According to rVV10, neutral O_i in trigonal Mo2W2S5Te3 [P3m1] (48-atom supercell) (remark: doubtful: the cells may differ in a second way, such as a distortion that only some of them made, so their differences needn't come from the stated change) has a theoretical highest occupied to lowest unoccupied eigenvalue gap of 0.000 eV.
At the GGA-PBEsol level, monoclinic Al2Ga3In3As8 [Cm] shows a theoretical highest occupied to lowest unoccupied eigenvalue gap of 0.000 eV.
According to TASK, N_C in monoclinic LiCO2 [P21/c] (sublattice concentration 1/8) has a theoretical highest occupied to lowest unoccupied eigenvalue gap of 1.337 eV.
According to mBJ, Bi substituting for Al in Al6Ge5 [R-3c] (8.33% Bi) has a theoretical highest occupied to lowest unoccupied eigenvalue gap of 0.024 eV.